{"compound": "La3Ni2Si4", "space_group": "C2/m", "method": "r2SCAN meta-GGA", "mean Bader basin volume (La) [Å³]": 22.1, "mean Bader basin volume (Ni) [Å³]": 18.1, "mean Bader basin volume (Si) [Å³]": 21.7}
{"compound": "RuMg4La", "space_group": "Pmma", "method": "r2SCAN meta-GGA", "shear modulus [GPa]": 22.8, "Young's modulus [GPa]": 58.5, "Poisson ratio": 0.28, "density [g/cm³]": 3.98, "hydrostatic bulk modulus [GPa]": 44.0, "universal anisotropy index": 2.1}
{"compound": "Cd2K2PoO6", "space_group": "C2/m", "method": "HSE06 hybrid DFT", "calculated band gap [eV]": 2.46}
{"compound": "Sr2CaAu", "space_group": "Cmcm", "method": "r2SCAN meta-GGA", "states at the Fermi level [per eV per atom]": 1.05}
{"compound": "NdOF", "space_group": "Pnma", "method": "r2SCAN meta-GGA", "field gradient Vzz (O) [×10²¹ V/m²]": -0.78, "field gradient's asymmetry (O)": 0.62, "quadrupole coupling size (O) [MHz]": 0.485, "highest NQR line (O) [MHz]": 0.137, "field gradient Vzz (F) [×10²¹ V/m²]": -1.30, "field gradient's asymmetry (F)": 0.32}
{"compound": "LiNpF4", "space_group": "C2/c", "method": "r²SCAN+U", "sizes of spin moments (with spin-orbit coupling, Np) [μB]": 3.38}
{"compound": "NdCeLi2O2Te2", "space_group": "P4mm", "method": "r2SCAN meta-GGA", "sizes of spin moments without the 4f moments of Nd (with spin-orbit coupling, Ce) [μB]": 0.91}
{"compound": "W3CuY4Ba8O24", "space_group": "I4/mmm", "method": "r²SCAN shifted to the HSE06 gap", "calculated onset above band gap [eV]": 1.11, "onset of direct absorption at 10 per μm [eV]": 3.67, "direct absorption at 589 nm [per μm]": 0.00, "efficiency of an ideal solar cell 0.5 μm thick by direct absorption [%]": 1.6}
{"compound": "Rb3Re2O8", "space_group": "R-3m", "method": "r2SCAN meta-GGA", "magnetisation [T]": 0.048, "spin polarisation at Fermi level [%]": 100}
{"compound": "CmCrPo2O", "space_group": "C2/m", "method": "r2SCAN meta-GGA", "volume [Å³ per atom]": 24.0}
{"compound": "AgCu7", "space_group": "C2/m", "method": "r2SCAN meta-GGA", "states at the Fermi level per eV per atom of its element (Cu 3d)": 0.095, "states at the Fermi level per eV per atom of its element (Ag 4d)": 0.055}
{"compound": "CuMnFeS4", "space_group": "P4122", "method": "r2SCAN meta-GGA", "resistivity times mean free path along worst axis [×10⁻¹⁶ Ω m²]": 815}
{"compound": "Tl2HgTcCl8", "space_group": "P-1", "method": "r²SCAN+rVV10", "field gradient Vzz (Tl) [×10²¹ V/m²]": -3.44, "field gradient's asymmetry (Tl)": 0.86, "field gradient Vzz (Tc) [×10²¹ V/m²]": -1.02, "field gradient's asymmetry (Tc)": 0.89, "quadrupole coupling size (Tc) [MHz]": 3.18, "highest NQR line (Tc) [MHz]": 0.495}
{"compound": "MoVFeO7", "space_group": "P-1", "method": "HSE06 hybrid DFT", "calculated band gap [eV]": 3.70}
{"compound": "MoP2O7", "space_group": "C2", "method": "r²SCAN+U shifted to the HSE06 gap", "refractive index at 589 nm (at 39° from c)": 1.94, "refractive index at 589 nm (along b)": 2.07, "refractive index at 589 nm (at 27° from a)": 2.11}
{"compound": "ZrPuBa2O6", "space_group": "Fm-3m", "method": "r²SCAN shifted to the HSE06 gap", "refractive index at long wavelengths": 1.99, "electronic permittivity": 3.96, "refractive index at 589 nm": 2.03, "Abbe number": 39, "onset of direct absorption at 1 per μm [eV]": 4.03, "calculated onset above band gap [eV]": 0.29}